ordered Al$_{0.5}$Ga$_{1.5}$NP (space group #156) by WC => total DOS at the Fermi energy 0.106 states/eV per atom
InN$_3$Y$_2$ (space group #71) by DFT-PBE => calculated E$_g$ 1.29 eV
B$_6$Ba$_2$MgO$_{12}$ (space group #148) by DFT-PBE => reciprocal of the direction-averaged inverse hole effective mass 3.106 m_0
AsBaMnP (space group #139), +1.6% biaxial strain in the (110) plane, other dimensions held by DFT-PBEsol => magnetization M 0.00 μB per atom
TiO2 (space group Fd-3m), -2.4% uniaxial strain along [001], other dimensions held by GW (G0W0@PBE) => calculated smallest valence-to-conduction band gap at the same k-point 5.485 eV; vs measured: unstrained TiO2 (anatase, I41/amd): smallest direct gap = 3.5 eV
Hf2Ru2AsP (space group P-6), +2% biaxial strain parallel to (0001) by DFT (LDA) => a 6.502 Å, cell parameter along the c axis 7.514 Å, mass per unit volume 12.04 g/cm^3, average nearest-neighbour interatomic distance 2.534 Å, minimum first-shell distance around P 2.437 Å, distance from P to its farthest first-shell neighbor 2.712 Å
BaCoF4 (space group Cmc21), +1% biaxial strain in the (001) plane, other dimensions held by DFT-PBEsol => maximum local spin moment 2.680 Bohr magnetons, E$_{strain}$ 0.722 meV per atom, mean in-plane stress σ$_∥$ (positive = tensile) 1.452 GPa; vs measured: unstrained BaCoF4 (Cmc21): ordered moment = 3.4 μB (for Co, 4.7 K)
RuSi2 (space group Fm-3m) by PET-MAD-S 1.6 (machine-learned potential) => frequency of the lowest Γ-point optical mode (negative values denote imaginary frequencies) 206.8 cm-1
FeLa$_2$O$_6$Sc (space group #123), at 5 GPa by DFT-r2SCAN => magnetization M 0.38 μB per atom
CdSb$_2$ (space group #33) by DFT-PBEsol => reciprocal of the direction-averaged inverse hole effective mass 0.326 m_0
ThFe4Al8 (space group I4/mmm) by DFT-PBEsol => polycrystalline shear wave velocity 3.991 km s⁻¹, Debye temperature from elastic constants 538.4 K
SnSi2 (space group I-4m2), -0.8% biaxial strain in the (110) plane by DFT-PBEsol => E$_{strain}$ 1.192 meV per atom, mean in-plane stress σ$_∥$ (positive = tensile) -0.980 GPa